DFT results

| compound | case | theory | remark | result |
|---|---|---|---|---|
| the reaction CH2OH* → HCHO* + H* on Ni/Si-terminated NiSi(010) (axes b < a < c) | - | r2SCAN+rVV10//rev-vdW-DF2 | the same calculation in rev-vdW-DF2 missed its lab check | intrinsic activation energy of the surface step, from the adsorbed reactant 0.39 eV |
| amorphous HfO2 surface with an OH density of 6.7 nm⁻² | tetrakis(dimethylamido)hafnium adsorbed on a full inhibitor layer of ethanethiol (bound by EtSH + OH* → C2H5S* + H2O; 3.3 per nm²), less one molecule per cell,, 1.19 nm² periodic slab model | ωB97M-V//r2SCAN+rVV10 | not checked against measurements; one patch of a glass that a learned potential made | molecular ΔE_ads (negative for binding) -1.34 eV |